Calculated properties

| compound | space group | system | functional | result |
|---|---|---|---|---|
| Ca2MnSe3 | Cmcm | - | HSE06 | calculated minimum direct band gap 2.74 eV |
| calcium diazide | Fddd | - | r2SCAN shifted to the HSE06 gap | index of refraction along a at a wavelength of 589 nm 2.28; refractive index nb at 589 nm 2.05; nc(589 nm) 1.54 |
| AgCd2GaSe2S2 | Pm | - | r2SCAN+rVV10 | N(EF) 0.044 per eV per atom |
| Li2AuGe | F-43m | - | r²SCAN | bare plasma frequency ωpl 6.92 eV; root mean square (RMS) electron velocity on the Fermi surface 10.4 ×10⁵ m/s; bulk resistivity × electron mean free path 10.9 ×10⁻¹⁶ Ω m² |
| AgAuTe | F-43m | - | HSE06 | calculated band gap Eg 0.00 eV |
| La2BeGa2O7 | P-421m | - | r²SCAN | La 5d PDOS per atom integrated over occupied states 1.1; barycentre of the filled part of the La 5d band referenced to the valence band edge Ev -2.23 eV; La 4f PDOS per atom integrated over occupied states 0.2; barycentre of the filled part of the La 4f band referenced to the valence band edge Ev -1.45 eV; Ga 4s PDOS per atom integrated over occupied states 0.5; barycentre of the filled part of the Ga 4s band referenced to the valence band edge Ev -5.05 eV |
| RbNaAl2Br8 | R-3 | - | r2SCAN+rVV10 | zz component of the Rb electric-field-gradient tensor in its principal axis system -0.55 ×10²¹ V/m²; electric field gradient asymmetry η at the rubidium nucleus 0.00; Rb quadrupolar coupling constant CQ (absolute value) 1.77 MHz; highest Rb NQR frequency 0.885 MHz; zz component of the Na electric-field-gradient tensor in its principal axis system -0.082 ×10²¹ V/m²; electric field gradient asymmetry η at the sodium nucleus 0.00 |
| Ti6ON5 | C2/m | - | r²SCAN | interband imaginary permittivity ε″ at 0.5 eV 101; interband imaginary permittivity ε″ at 0.75 eV 74; interband imaginary permittivity ε″ at 1 eV 41; interband imaginary permittivity ε″ at 1.25 eV 21; interband imaginary permittivity ε″ at 1.5 eV 13; interband imaginary permittivity ε″ at 2 eV 6.0 |
| CaAg8Ga4 | I4/mmm | - | r²SCAN | optical dielectric constant (real part, 633 nm) -18; imaginary part of the dielectric function at 633 nm 23 |
| YbU(BO3)2 | R-3 | - | r2SCAN+U | bare plasma frequency ωpl 0.44 eV; root mean square (RMS) electron velocity on the Fermi surface 0.28 ×10⁵ m/s; bulk resistivity × electron mean free path 77.9 ×10⁻¹⁶ Ω m²; minimum plasma frequency 0.41 eV; largest principal plasma frequency 0.50 eV; product of resistivity and electron mean free path along the most favourable axis 66.0 ×10⁻¹⁶ Ω m² |
| Li3Y3PaS8 | R-3m | - | r2SCAN shifted to the HSE06 gap | static refractive index n(0) 2.29; ion-clamped dielectric constant 5.23; refractive index at a wavelength of 589 nm 2.29; long-wavelength birefringence 0.149; birefringence at a wavelength of 589 nm 0.114; absorption threshold for vertical transitions at α = 1 μm⁻¹ 1.56 eV |
| ZrIr4Si2 | Pnma | - | r²SCAN | ρλ product along the least favorable axis 46.9 ×10⁻¹⁶ Ω m² |
| SbO2F | C2/c | Mössbauer hyperfine parameters of 121Sb | r²SCAN | antimony isomer shift referenced to InSb 7.85 mm/s; quadrupole coupling eQV_zz at the Sb site -16.24 mm/s; zz component of the Sb electric-field-gradient tensor in its principal axis system 37.0 ×10²¹ V/m²; electric field gradient asymmetry η at the antimony nucleus 0.05 |
| Tl2Cu2USe4 | C2/m | - | r2SCAN+rVV10 | energy above hull (E_hull) 1 meV atom⁻¹; atomization energy per atom 4.09 eV per atom; volumetric mass density 8.17 g/cm3; ΔEf with SOC -0.752 eV per atom |
| C4H16Cl2N8NiS4 | I4 | - | r2SCAN+rVV10 | hole effective mass in the ab plane 14 m_e |
| Na5AuO2(CO3) | Pmm2 | - | r²SCAN | calculated direct gap Eg,dir with spin-orbit coupling included 2.08 eV |
| La2RhZn3Ge4 | P-4m2 | - | r²SCAN | CIE L* 82; CIE 1976 a* coordinate -2; CIELAB yellow-blue coordinate b* 6; chroma in the CIE L*a*b* colour space 7 |
| C12H16N2O | P-1 | - | r2SCAN+rVV10 | average QTAIM charge of C 0.15 e; average QTAIM charge of H 0.07 e; average QTAIM charge of O -1.23 e; average QTAIM charge of N -0.87 e |
| CaNiAl4 | Pmma | - | r²SCAN | second-order elastic constant C11 166 GPa; second-order elastic constant C12 51.9 GPa; second-order elastic constant C13 30.2 GPa; second-order elastic constant C22 175 GPa; second-order elastic constant C23 45.8 GPa; second-order elastic constant C33 128 GPa |
| CsAg2AsO4 | I-42m | - | r²SCAN | electron effective mass m* 0.33 m_e |
| La2PbSe | I4_1/amd | - | r2SCAN+rVV10 | La 5d PDOS per atom integrated over occupied states 2.0; La 4f PDOS per atom integrated over occupied states 0.1; centre of gravity of the occupied La 4f states with respect to the Fermi energy -1.48 eV; Pb 6s PDOS per atom integrated over occupied states 1.4; centre of gravity of the occupied Pb 6s states with respect to the Fermi energy -8.08 eV; Pb 6p PDOS per atom integrated over occupied states 2.9 |
| CoIr7 | Fm-3m | - | r²SCAN | Co 3d PDOS per atom integrated over occupied states 7.5; centre of gravity of the occupied Co 3d states with respect to the Fermi energy -2.77 eV; Ir 5d PDOS per atom integrated over occupied states 7.9; centre of gravity of the occupied Ir 5d states with respect to the Fermi energy -3.77 eV |
| CoRh5Zn4 | P4/mmm | - | r²SCAN | logarithmic derivative of the magnetic moment with respect to volume 0.46; bulk modulus under hydrostatic loading 199 GPa |
| SrRuCuGe2 | I-4m2 | - | r²SCAN | formation energy per atom -0.40 eV per atom |